Computed values

Ca$_{4}$Mg$_{2}$Te$_{5}$S (C2/m) by DFT (r2SCAN) (remark: doubtful: the cell and its end members may not have kept one structure) → energy of mixing from Ca2MgS3 and Ca2MgTe3 in the Immm structure 31.33 meV/atom